| Formula | Symmetry | System | Theory | Remark | Result |
|---|---|---|---|---|---|
| Si(100)-(2×1) passivated with one F per dimer atom (two per dimer) | - | etch step (*Si)2(*SiF)Si• + SF6(g) → (*Si)2(*SiF)SiF + SF5(g) (the dangling bond taking F from SF6), 1.18 nm² cell | HSE06-D3(BJ)//r²SCAN+rVV10 | not checked against measurements; its electronic state is in doubt | reaction energy with products still adsorbed, relative to the separated reactants -1.47 eV; ΔE_des of the gaseous product 0.24 eV |
| hydroxylated monoclinic ZrO2 (-111) facet with 4.5 μ-OH groups per nm² | - | Br atom (bonded to Zr of the surface; accepting 2 H bonds from O) of reacted HBr (split into Br (on Zr) and H (on O)), coverage 0.75 per nm² | HSE06 ΔSCF on r²SCAN+rVV10 geometries | its lab check passed, but had no case like this; other products may be lower | Br 3d5/2 core ionization energy (relative to the vacuum level of the surface with no adsorbate, calibrated using one experimental peak) 73.23 eV |
| one Cu atom on free-standing monolayer 1H-WSe2 with two neighbouring Se vacancies in the upper face | - | - | r²SCAN+rVV10 | not checked against measurements | permeation barrier through the sheet from the upper side, relative to the adsorption site where the atom lands 2.97 eV; through-sheet diffusion barrier from below, starting at the landing site 1.35 eV |
| gas-phase dissociation Ni(CO)3(CNMe)⁺ → Ni(CO)2(CNMe) + CO⁺ | - | CNMe: methyl isocyanide | ωB97M-V//ωB97X-D3(BJ) | not checked against measurements; far from the other functionals; the double hybrid and the other functionals disagree | dissociation energy at 0 K 8.34 eV |
| fourth transition state in the aqueous cleavage of the Ti-O bond of Ti(OH)3-OSi(OH)3 (a cluster model of a silicate of Ti) by HF2⁻ | - | 3 further explicit waters, etchant at 1 mol/L, a path on which the metal first binds the new group; at this point: Ti-O breaks | B3LYP-D4/C-PCM | - | d(Ti–O) for the bond to the leaving group 3.242 Å; magnitude of the imaginary frequency ν‡ 41 cm^-1 |
| monoclinic HfO2 | P21/c | interstitial Ti, charge +3, spin 1/2, about C1 symmetry, nucleus: O with 1 Ti at 1.97 Å and 3 Hf at 2.14 to 2.23 Å, 1.97 Å from the atom with the most spin | DFT-HSE06 | - | smallest-magnitude principal value of the ¹⁷O hyperfine tensor 5.59 MHz; ¹⁷O principal hyperfine coupling constant (middle by magnitude) -6.03 MHz; ¹⁷O HFC principal value Aii (greatest in magnitude) 6.75 MHz; core-polarization contribution to the ¹⁷O isotropic hyperfine coupling constant 0.95 MHz |
| the reaction HfNCl2* → HfNCl* + Cl* on Hf/N-terminated HfN(100) | - | - | optB88-vdW//rev-vdW-DF2 | the same calculation in rev-vdW-DF2 missed its lab check; the program warned about an electronic state | activation energy from the adsorbed reactant 0.94 eV |
| alpha-Al2O3 | R-3c | Mg on Al's site next to a vacancy of O, charge 0, spin 1/2, about C1 symmetry, nucleus: Al with 5 O at 1.79 to 1.98 Å, 3.72 Å from the atom with the most spin | r²SCAN on HSE06 geometries | - | ²⁷Al CQ 5.34 MHz; Voronoi atomic spin population ρ 0.102 electrons |
| isolated neutral I–Bi diatomic system | - | lowest electronic state found, head-on collision, by centre-of-mass energy | scalar-relativistic Hartree-Fock | not checked against measurements | distance of closest approach at 300 eV 1.068 Å; distance of closest approach at 1000 eV 0.798 Å; distance of closest approach at 3000 eV 0.582 Å |
| decomposition of chemisorbed or physisorbed CH4 to surface-bound CH3 and H on Al/Ni-terminated NiAl(110) | - | - | rev-vdW-DF2 | not checked against measurements | ΔEr (each adsorbed species calculated separately) 0.58 eV |
| single ruthenium adatom on ruthenium (0001) with silicon on a quarter of the top-layer lattice sites | - | - | transition-state theory on r²SCAN+rVV10 with PBEsol's prefactor | not checked against measurements; the slab's magnetism may be an artefact; the added element's arrangement is assumed | jump rate per path along the easiest diffusion direction at 25 °C 0.00031 s⁻¹; jump rate per path along the easiest diffusion direction at 100 °C 0.53 s⁻¹; jump rate per path along the easiest diffusion direction at 250 °C 2600 s⁻¹; jump rate per path along the easiest diffusion direction at 400 °C 280000 s⁻¹ |
| electron-impact dissociative attachment of MoCl3Br gas forming MoCl2Br and Cl⁻ | - | - | r²SCAN-D4//ωB97X-D3(BJ) | not checked against measurements | thermochemical threshold at 0 K 0.10 eV |
| Hf0.5Zr0.5O2:Sc (Pca2₁, 6.25% cation-site substitution, 1.56% of O sites vacant for charge balance) | - | clamped to the polar phase's (001) plane at +3% biaxial strain, in its own lowest orientation, one quasi-random Hf15Zr15Sc2O63 cell | r²SCAN+rVV10 | - | mean Sc charge state from Bader partitioning, positive for electron loss 2.12 e; mean Hf charge state from Bader partitioning, positive for electron loss 2.73 e; mean Zr charge state from Bader partitioning, positive for electron loss 2.69 e; mean O charge state from Bader partitioning, positive for electron loss -1.36 e |
| amorphous InGaZnO4 | - | O atom (neighbours Ga at 1.90 Å (which has 5 O), Ga at 1.91 Å (5 O), In at 2.16 Å (6 O), In at 2.26 Å (6 O)), defect-free, quenched sample 8 | LAK ΔSCF on r²SCAN geometries | not checked against measurements; a learned potential made the glass | ΔEB(O 1s) with respect to the pristine-film O average 0.03 eV |
| a Si dangling bond (backed by three N) near the interface of Si3N4 on the polar faces of GaN | - | 5.1 Å into the amorphous Si3N4 from interface 2, the N face, (000-1), of GaN against Si3N4, total charge 0, reaction: among the atoms of Si-H + NH3, a step that breaks Si-H, Si-H and N-H and forms Si-H, Si-H and H-N | RPBE | one path at one site in one model; not checked against measurements | E(initial) w.r.t. isolated passivated site (q = 0) + gas-phase NH3 1.37 eV; final-state energy minus the summed energies of the separate neutral passivated site and gas-phase NH3 molecule 1.37 eV |
| the gas-phase dissociative ionization e⁻ + SnMe2F → SnMeF + CH3⁺ + 2 e⁻ | - | - | r²SCAN-D4//ωB97X-D3(BJ) | not checked against measurements | thermochemical threshold at 0 K 11.42 eV |
| isolated neutral B–Ir diatomic system | - | lowest electronic state found, head-on collision, by centre-of-mass energy | scalar-relativistic MP2 | not checked against measurements | distance of closest approach at 1000 eV 0.4201 Å; distance of closest approach at 3000 eV 0.2753 Å |
| ZrO2:Er (Pca2₁, 12.5% cation-site substitution, 3.12% of O sites vacant for charge balance) | - | stress-free, one quasi-random Zr28Er4O62 cell | HSE06 on r²SCAN+rVV10 geometries | not checked against measurements; a more distorted form of the stress-free polar phase is lower; 4f levels left out | calculated energy gap (counting any defect levels) 4.93 eV |
| SiF2Br2⁻(g) → SiF2Br(g) + Br⁻(g) | - | - | ωB97M-V//ωB97X-D3(BJ) | not checked against measurements | dissociation energy at 0 K 1.73 eV |
| OH-terminated α-cristobalite SiO2(101), 4.9 single SiOH/nm² | - | reaction O-H* + Si(nPr)Cl3 → O-Si(nPr)Cl2* + HCl (first ligand exchange), 1.63 nm² cell | transition-state theory on HSE06-D3(BJ)//r²SCAN+rVV10 | r2SCAN+rVV10 missed its lab check on barriers; a higher saddle may lie on the way | log k (base 10, s⁻¹) referenced to the adsorbed state, T = 300 °C 3.7; log k (base 10, s⁻¹) referenced to the adsorbed state, T = 400 °C 4.8 |
| the gas-phase dissociation Mo(CO)5(PMe3)⁺ → Mo(CO)5⁺ + PMe3 | - | - | ωB97M-V//ωB97X-D3(BJ) | not checked against measurements; far from the other functionals | dissociation energy at 0 K 2.67 eV |
| the gas-phase reaction cyclo[CH2CH2CH2CH2CH2] → cyclo[CH2CH2CH2CH2CH] + H | - | - | CCSD(T)//PBE0-D3(BJ) | - | enthalpy of reaction at 298 K 401.6 kJ mol⁻¹ |
| isolated neutral Xe–Ba diatomic system | - | lowest electronic state found, relative to the separate atoms | scalar-relativistic CCSD(T) | not checked against measurements | interatomic potential at 0.9 Å 545.1 eV; interatomic potential at 1 Å 365.9 eV; interatomic potential at 1.1 Å 254.9 eV; interatomic potential at 1.2 Å 182.7 eV; interatomic potential at 1.3 Å 133.5 eV; interatomic potential at 1.4 Å 98.71 eV |
| zinc blende GaN | - | stress-free | r²SCAN+rVV10 | - | mean Ga charge state from Bader partitioning, positive for electron loss 1.66 e; mean N charge state from Bader partitioning, positive for electron loss -1.66 e |